Simulation summary

Formula & Case & Theory & Remark & Result \\
\hline
In-Zn-O in the amorphous phase (In:Zn at. ratio 1:2) & O atom (of a hydroxyl; neighbours Zn at 2.07 Å (which has 4 O), Zn at 2.09 Å (4 O), Zn at 2.20 Å (4 O); H at 0.976 Å; 0.98 Å from the defect) at interstitial H (charge -1; as a hydroxyl; nearest metals Zn at 2.5 Å, Zn at 2.6 Å, Zn at 2.6 Å, In at 2.7 Å and In at 2.7 Å) & r²SCAN & such values missed their lab check; a learned potential made the glass; it may ionize in a larger cell; metals trap two of the electrons, and in HSE06 such forms are almost never as stable as charge +1; includes a lasting rearrangement of the glass & C_Q (e²qQ/h) of ¹⁷O -5.89 MHz; electric-field-gradient (EFG) asymmetry η 0.26 \\
In-Ga-O in the amorphous phase (In:Ga at. ratio 1:2) & O atom (bonded to 2 In and 1 Ga at 1.80 to 2.31 Å), quenched structure 8, no defects & LAK on r2SCAN geometries & such values missed their lab check; a learned potential made the glass & C_Q (e²qQ/h) of ¹⁷O 4.52 MHz \\
amorphous In-Ga-Zn-O (In:Ga:Zn = 3:2:1) & O atom (bonded to 3 In and 1 Zn; 3.92 Å from the defect) at interstitial H (charge -1; as H on metal; nearest metals Zn at 1.7 Å, In at 1.8 Å, In at 2.6 Å, In at 3.3 Å and Ga at 3.7 Å) & LAK on r2SCAN geometries & such values missed their lab check; a learned potential made the glass; usually not the lowest form at this charge & C_Q (e²qQ/h) of ¹⁷O 2.76 MHz \\
Ga-Zn-O in the amorphous phase (Ga:Zn at. ratio 2:1) & O atom (of a hydroxyl; neighbours Ga at 1.86 Å (which has 3 O), Zn at 2.05 Å (4 O); H at 1.005 Å; 1.01 Å from the defect) at an O vacancy holding two H (charge +2; as one H on metal and a hydroxyl; the missing O was bonded to 2 Ga and 2 Zn; nearest metals Ga at 1.7 Å, Ga at 2.3 Å, Zn at 2.4 Å, Zn at 2.5 Å and Ga at 3.5 Å) & HSE06 on r2SCAN geometries & such values missed their lab check; a learned potential made the glass & C_Q (e²qQ/h) of ¹⁷O 4.66 MHz; electric-field-gradient (EFG) asymmetry η 0.70 \\
Ga-Zn-O in the amorphous phase (Ga:Zn at. ratio 5:1) & O atom (bonded to 3 Ga; 2.71 Å from the defect) at an O vacancy holding one H (charge -1; as H on metal; the missing O was bonded to 3 Ga; nearest metals Ga at 1.8 Å, Ga at 1.8 Å, Ga at 1.9 Å, Zn at 3.6 Å and Ga at 3.6 Å) & r²SCAN & such values missed their lab check; a learned potential made the glass; metals trap two of the electrons & C_Q (e²qQ/h) of ¹⁷O 5.22 MHz; electric-field-gradient (EFG) asymmetry η 0.27 \\
Ga-Zn-O in the amorphous phase (Ga:Zn at. ratio 1:1) & O atom (bonded to 2 Ga and 2 Zn; 3.75 Å from the defect) at interstitial H (charge -1; as a hydroxyl; nearest metals Zn at 2.2 Å, Zn at 2.4 Å, Ga at 2.5 Å, Ga at 3.0 Å and Ga at 3.0 Å) & HSE06 on r2SCAN geometries & such values missed their lab check; a learned potential made the glass; metals trap two of the electrons; includes a lasting rearrangement of the glass; the sign means little, as η is near 1 & C_Q (e²qQ/h) of ¹⁷O 2.00 MHz \\
In-Zn-O in the amorphous phase (In:Zn at. ratio 1:1) & O atom (bonded to 3 In and 1 Zn at 1.97 to 2.32 Å), quenched structure 6, no defects & r2SCAN with semicore states & such values missed their lab check; a learned potential made the glass & C_Q (e²qQ/h) of ¹⁷O 2.47 MHz \\
In-Ga-O in the amorphous phase (In:Ga at. ratio 1:5) & O atom (bonded to 3 Ga; to 4 Ga without the defect; 2.95 Å from the defect) at an O vacancy (charge 0; the missing O was bonded to 3 Ga; nearest metals Ga at 1.5 Å, Ga at 1.8 Å, Ga at 2.4 Å, Ga at 2.9 Å and In at 3.6 Å) & HSE06 on r2SCAN geometries & such values missed their lab check; a learned potential made the glass & C_Q (e²qQ/h) of ¹⁷O -3.47 MHz \\
amorphous In-Ga oxide (In:Ga = 2:1) & O atom (bonded to 2 In and 1 Ga; to 3 In and 1 Ga without the defect; 2.83 Å from the defect) at an O vacancy holding one H (charge +1; as H on metal; the missing O was bonded to 1 In and 2 Ga; nearest metals In at 1.6 Å, Ga at 1.9 Å, Ga at 3.2 Å, In at 3.2 Å and Ga at 3.3 Å) & r²SCAN & such values missed their lab check; a learned potential made the glass; includes a lasting rearrangement of the glass & C_Q (e²qQ/h) of ¹⁷O 4.97 MHz; electric-field-gradient (EFG) asymmetry η 0.16 \\
amorphous In-Ga-Zn oxide (In:Ga:Zn = 3:1:1) & O atom (bonded to 2 In and 2 Zn; to 2 In and 1 Zn without the defect; 2.44 Å from the defect) at an O vacancy holding one H (charge +1; as H on metal; the missing O was bonded to 2 In and 2 Zn; nearest metals Zn at 1.5 Å, In at 2.2 Å, In at 2.3 Å, Zn at 2.3 Å and Zn at 3.4 Å) & LAK on r2SCAN geometries & such values missed their lab check; a learned potential made the glass & C_Q (e²qQ/h) of ¹⁷O 2.81 MHz \\
amorphous In-Ga-Zn-O (In:Ga:Zn = 2:3:1) & O atom (bonded to 2 In, 1 Ga and 1 Zn; 3.72 Å from the defect) at an O vacancy with one H 5.5 Å away (charge +1; as H on metal; the missing O was bonded to 1 In and 2 Ga; the metals nearest to the vacant site are Ga at 1.8 Å, Ga at 2.1 Å, In at 2.3 Å, Ga at 2.8 Å and Ga at 3.3 Å) & r²SCAN & such values missed their lab check; a learned potential made the glass; the sign means little, as η is near 1 & C_Q (e²qQ/h) of ¹⁷O -2.29 MHz; electric-field-gradient (EFG) asymmetry η 0.92 \\
In-Zn-O in the amorphous phase (In:Zn at. ratio 5:1) & O atom (bonded to 3 In and 1 Zn; 2.83 Å from the defect) at interstitial H (charge -1; as H on metal; nearest metals Zn at 1.8 Å, In at 2.0 Å, In at 3.3 Å, In at 3.3 Å and In at 3.4 Å) & HSE06 on r2SCAN geometries & such values missed their lab check; a learned potential made the glass; usually not the lowest form at this charge & C_Q (e²qQ/h) of ¹⁷O 3.81 MHz \\
amorphous Ga-Zn oxide (Ga:Zn = 1:5) & O atom (bonded to 2 Ga and 2 Zn; to 2 Ga and 1 Zn without the defect; 3.85 Å from the defect) at an O vacancy with one H 2.3 Å away (charge -1; as H on metal; the missing O was bonded to 2 Ga and 1 Zn; the metals nearest to the vacant site are Ga at 1.6 Å, Ga at 1.8 Å, Zn at 2.5 Å, Zn at 2.9 Å and Zn at 3.3 Å) & r²SCAN & such values missed their lab check; a learned potential made the glass; metals trap two of the electrons, and in HSE06 such forms are almost never as stable as charge +1; the sign means little, as η is near 1 & C_Q (e²qQ/h) of ¹⁷O -4.56 MHz; electric-field-gradient (EFG) asymmetry η 1 \\